DFT results

Task: estimate the r²SCAN result for a technetium-for-gallium substitution in beta-Ga2O3 (space group C2/m) (at the Ga site with 6 O neighbors (average distance 2.00 Å), spin moment 1 μB in the +3 charge state and 2 μB in the +2 charge state, with the +3 charge state in a metastable structure) (remark: one charge would lose its carrier to a band; the host also self-traps holes; such energies were too low in their lab check).
Answer: vertical photoionization energy for hole emission from charge state +3 0.52 eV